{"formula": "monoclinic ZrO2", "case": "N atom occupying an O lattice site complexed with interstitial F, charge -1, spin 1/2, on the O site with 3 Zr at a mean 2.09 Å, about C1 symmetry, nucleus: O with 4 Zr at 2.13 to 2.33 Å, 2.67 Å from the atom with the most spin", "xc": "r²SCAN on HSE06 geometries", "remark": "this charge is never the stable one", "¹⁷O C_Q [MHz]": -0.91, "net unpaired spin inside the atomic Voronoi polyhedron [electrons]": 0.024}
{"formula": "monoclinic HfO2", "sg": "P21/c", "case": "Lu on Hf's site next to Zr on Hf's site, charge 0, spin 1/2, about C1 symmetry, nucleus: O with 2 Hf at 2.11 to 2.21 Å and 1 Lu at 2.25 Å, with the most spin", "xc": "r²SCAN on HSE06 geometries", "¹⁷O C_Q [MHz]": -11.1, "net unpaired spin inside the atomic Voronoi polyhedron [electrons]": 0.637}
{"formula": "HfSiO4", "sg": "I41/amd", "case": "Zn on Hf's site, charge -1, spin 1/2, about Cs symmetry, nucleus: O with 1 Si at 1.63 Å and 2 Hf at 2.12 to 2.30 Å, 2.64 Å from the atom with the most spin, mean of 2 alike", "xc": "r²SCAN on HSE06 geometries", "remark": "this charge is never the stable one", "¹⁷O C_Q [MHz]": -2.41, "net unpaired spin inside the atomic Voronoi polyhedron [electrons]": 0.052}
{"formula": "α-Al2O3", "sg": "R-3c", "case": "Ga atom occupying an Al lattice site complexed with a Si atom occupying an Al lattice site, charge 0, spin 1/2, about C3 symmetry, nucleus: O with 4 Al at 1.82 to 2.02 Å, 4.17 Å from the atom with the most spin, mean of 3 alike", "xc": "r²SCAN on HSE06 geometries", "remark": "this charge is never the stable one; the sign means little, as η is near 1", "¹⁷O C_Q [MHz]": 2.07}
{"formula": "ordered Hf0.5Zr0.5O2", "sg": "Pc", "case": "Sr atom occupying a Hf lattice site complexed with a Ta atom occupying a Hf lattice site, polar orthorhombic phase, Hf and Zr in alternate (001) planes, charge 0, spin 1/2, about C1 symmetry, nucleus: O with 1 Hf at 2.08 Å, 1 O at 2.08 Å, 1 Zr at 2.10 Å and 1 Sr at 2.33 Å, with the most spin", "xc": "r²SCAN on HSE06 geometries", "remark": "this charge is never the stable one", "¹⁷O C_Q [MHz]": -9.04, "net unpaired spin inside the atomic Voronoi polyhedron [electrons]": 0.559}